Simulation summary

Crystal & Symmetry & Theory & Remark & Formation energy per atom [eV/atom] \\
\hline
KAgTe & P4/nmm & HSE06 & - & -0.75 \\
PtAl$_4$ & R$\bar{3}$m & SevenNet-l3i5 (machine-learned potential) & - & -0.31 \\
RbAuS$_2$ & P4/mbm & PBEsol+D3(BJ) & - & -0.67 \\
ordered Cd$_{0.5}$Mg$_{0.5}$Te & Pmm2 & MACE-MPA-0 (machine-learned potential) & - & -0.69 \\
HfSn$_3$O$_8$ & P2 & r2SCAN & - & -2.32 \\
Ti3InN2 & P63/mmc & HSE06 & doubtful: it includes the strain energy of another functional's geometry & -1.37 \\
Ag$_2$HgSiO$_4$ & Pmn2$_1$ & r2SCAN & - & -1.23 \\
CaScSb & P4/nmm & PBEsol & - & -0.85 \\
ZrAuGe2 & P4/nmm & r2SCAN & - & -0.43 \\
Hf$_2$Ta$_2$CN$_3$ & P4mm & PBEsol & - & -1.37 \\
Mg$_3$TiRh$_4$ & P4/mmm & LDA & - & -0.64 \\
ordered Ga$_{0.5}$Al$_{0.5}$Sb & Pmm2 & LDA & - & -0.15 \\
In$_4$LaCd & P4/mmm & PET-OMAD-S (machine-learned potential) & - & -0.23 \\
MgAl$_2$SnO$_6$ & R3 & LDA & doubtful: it includes the strain energy of another functional's geometry & -2.89 \\
AlNbO$_4$ & F$\bar{4}$3m & RPA@r2SCAN & - & -2.89 \\
BaPdInZn2 & I4mm & HSE06 & - & -0.44 \\
Rb$_2$P$_2$SO$_5$ & Imm2 & r2SCAN & - & -2.03 \\
Ti2As3S & P4mm & PBEsol & - & -0.77 \\
KNa2Au3C6 & C2/m & PET-OMAD-S (machine-learned potential) & - & 0.32 \\
Na2LiNb3O6 & Cm & PBEsol & - & -2.34 \\
Hf$_2$CP & P6$_3$/mmc & r2SCAN & - & -1.26 \\
Ba$_2$CaLaSb$_2$ & P$\bar{4}$m2 & WC & doubtful: it includes the strain energy of another functional's geometry & -0.82 \\
ZnCd$_2$O$_3$ & Cc & r2SCAN & - & -1.31 \\
CdHg$_3$S$_2$Te$_2$ & R3m & r2SCAN & - & -0.26 \\